When 3C-SiC (F-43m) with Mn on 3.12% of the C sites (1.5×10²¹ cm⁻³) (periodic array of neutral dopants, at the undoped r2SCAN lattice, site symmetry m, no spin-orbit coupling) is calculated with HSE06 on r²SCAN geometries (remark: not checked against measurements; another form is close in energy, and other methods may prefer it), the mean energy of the majority-spin Mn d level in the conduction band above the valence band edge is 4.32 eV, the bottom of the Mn d level in the majority-spin channel of the conduction band, relative to the valence band maximum is 4.11 eV, the top of the Mn d level in the majority-spin channel of the conduction band above the valence band maximum is 4.43 eV, the filling of the majority-spin Mn d level in the conduction band is 0.0 % and the Mn-projected weight of the spin-majority Mn d states in the conduction band is 32 %.